DFT results

1. ZnCd3O8 [R-3, rhombohedral]: HSE cell volume per atom 11.9 Å3/atom
2. SnGe2C4Si [I-4]: GFN1-xTB (tight binding) cell volume per atom 12.2 Å3/atom
3. Ge3Se4 [C2/m, monoclinic]: GGA-PBEsol cell volume per atom 22.3 Å3/atom
4. RhPt3 [I4/mmm]: MACE-MPA-0 (machine-learned potential) cell volume per atom 15.3 Å3/atom
5. TaMo3ReS10 [Cm]: rVV10 cell volume per atom 18.6 Å3/atom
6. SrMg2O3 [Immm, orthorhombic]: r2SCAN+D3(BJ)-ATM cell volume per atom 12.1 Å3/atom
7. Ca3Hg2As2P2 [Cm, monoclinic]: GGA-PBEsol cell volume per atom 22.3 Å3/atom
8. ZrMn6AlIn3Sn2 [P-6m2, hexagonal]: GGA-PBEsol cell volume per atom 16.2 Å3/atom
9. Sb2SSeTe [C2/m, monoclinic]: DFT-LDA cell volume per atom 26.9 Å3/atom
10. In2Bi2SSeTe4 [Cm, monoclinic]: r2SCAN+D3(BJ) cell volume per atom 31.0 Å3/atom
11. Ti6V6CrCu2 [Fmmm, orthorhombic]: MACE-MPA-0 (machine-learned potential) cell volume per atom 14.4 Å3/atom
12. SrPdO3 [Cmcm, orthorhombic]: DFT-LDA cell volume per atom 11.7 Å3/atom